Rh-Zr-Al compound Rh₂ZrAl in I4/mmm, #139 / r2SCAN / wavelength of the reflectance dip 470 nm / reflectance R(λ_dip) 39 %
cesium cerium plutonium selenide (Cs₄Ce₃PuSe₈) in R3̄m, #166 / r2SCAN+rVV10 / calculated energy band gap 0.4 eV
barium iridium oxide (Ba₇Ir₆O₁₉) in C2/m, #12 / r2SCAN / stiffness matrix element C44 43.0 GPa / stiffness matrix element C55 46.9 GPa / stiffness matrix element C66 37.5 GPa / stiffness matrix element C15 -23.2 GPa / stiffness matrix element C25 -0.5 GPa / stiffness matrix element C35 -11.3 GPa
SrYBi2 in R-3m / r2SCAN+rVV10 / L* (CIELAB colour) 63 / a* value -2 / b* coordinate in CIELAB colour space 10 / C*_ab 10
calcium scandium gallium telluride (Ca₂ScGaTe₅) in Cmc2₁, #36 / r2SCAN+rVV10 / abs(C_Q) for Ga 16.2 MHz / Ga NQR frequency ν_NQR (highest line) 8.87 MHz
Y2Zn6Sn3 in P-62m / r2SCAN / ε_1 at 633 nm 9.0 / imaginary relative permittivity (2nk) at 633 nm 42
Sc4Ag3Al in R-3m / r2SCAN / Bader volume averaged over Sc sites 12.2 Å3 / Bader volume averaged over Ag sites 27.9 Å3 / Bader volume averaged over Al sites 26.4 Å3
BaPd2GaSn in P4/nmm / r2SCAN / intraband plasma frequency 4.12 eV / root mean square (RMS) electron velocity on the Fermi surface 4.93 ×10⁵ m/s / electrical resistivity times electron MFP 15.4 ×10⁻¹⁶ Ω m² / ω_p,min 3.23 eV / plasma frequency along the direction where it is highest 4.50 eV / figure of merit ρλ along the optimal transport axis 12.5 ×10⁻¹⁶ Ω m²
Th-Bi compound Th₅Bi₃ in P6₃/mcm, #193 / r2SCAN+rVV10 / absolute local spin moment on Th including SOC 0.07 Bohr magnetons / total spin magnetic moment with spin-orbit coupling 0.79 μB per formula unit
KAg₃Cd(CN)₆ in P312, #149 / r2SCAN shifted to the HSE06 gap / photon energy hν at the 1 per micron onset of direct absorption 3.56 eV / calculated energy difference ΔE (absorption onset minus band gap) 0.00 eV / photon energy hν at the 10 per micron onset of direct absorption 3.77 eV / direct contribution to the absorption coefficient at 589 nm 0.00 per μm / ideal PCE at 0.5 μm absorber thickness (direct transitions only) 1.0 %
CaAlTeO₆ in P3̄1c, #163 / r2SCAN / electronic density of states at the Fermi level N(E_F) 0.54 per eV per atom
γ-zirconium monohydride / r2SCAN / unscreened Drude plasma energy 3.96 eV / smallest principal value of unscreened ħω_p 3.19 eV / lowest volume plasmon energy E_p 8.12 eV / solar energy absorption of an opaque layer 46 % / daylight transmittance of a 10 nm film 28 % / hyperbolic spectral bandwidth Δ(ħω) 0.00 eV
Mg-Au-Zn compound Mg₃Au₄Zn₂ in C2/m, #12 / r2SCAN / average Mg Bader charge 1.60 e / average Au Bader charge -1.30 e / average Zn Bader charge 0.20 e
calcium platinum germanide (Ca₂PtGe₃) in P6/mmm, #191 / r2SCAN / stiffness matrix element C11 190 GPa / stiffness matrix element C12 69.3 GPa / stiffness matrix element C13 21.9 GPa / stiffness matrix element C33 90.2 GPa / stiffness matrix element C44 31.2 GPa
LaAgPoS in R-3m / r2SCAN+rVV10 / normalized first moment of the occupied Po 6p projected density of states about the VBM -2.23 eV / S 3p orbital occupancy per atom 4.6 / normalized first moment of the occupied S 3p projected density of states about the VBM -2.90 eV
Ag5RhBr12 in C2/m / r2SCAN+rVV10 / magnetization 0.095 T / Fermi-level spin polarization -57 %
Mo-Pt compound MoPt₅ in Cmmm, #65 / r2SCAN / calculated electronic band gap E_g with SOC included 0.00 eV
NaSb(PO₄)₂ in C2/m, #12 / r2SCAN / effective hole mass 19° away from the [101] direction 1.5 m₀ / m*_h,b 1.9 m₀ / effective hole mass 14° away from the [101̄] direction 18 m₀
cesium titanium tungsten oxide (Cs₂TiW₃O₁₂) in R3̄m, #166 / r2SCAN / average Cs Bader charge 0.92 e / average Ti Bader charge 2.40 e / average W Bader charge 3.18 e / average O Bader charge -1.15 e
Y-Ni-Sn compound Y₂NiSn in P2₁/m, #11 / r2SCAN / minimum nickel–tin bond distance d_min 2.76 Å / minimum yttrium–nickel bond distance d_min 2.86 Å
Zr4PdZn3 in P4/mmm / r2SCAN / intraband plasma frequency 2.80 eV / root mean square (RMS) electron velocity on the Fermi surface 3.37 ×10⁵ m/s / electrical resistivity times electron MFP 23.1 ×10⁻¹⁶ Ω m² / ω_p,min 2.02 eV / plasma frequency along the direction where it is highest 3.12 eV / figure of merit ρλ along the optimal transport axis 19.1 ×10⁻¹⁶ Ω m²
MoCl4 in P-31m / r2SCAN+U+rVV10 / net spin moment 0.0 μ_B/atom
SrBe2N2 in I4/mcm / r2SCAN / m_e* 0.42 m₀
V-Mo-Zn compound V₅Mo₄Zn in P4/mmm, #123 / r2SCAN / rigidity modulus 65.3 GPa / Young's modulus 177 GPa / Poisson's ratio (μ) 0.35 / mass per unit volume 8.22 g/cc / bulk modulus B 196 GPa / universal elastic anisotropy (A_U) 0.56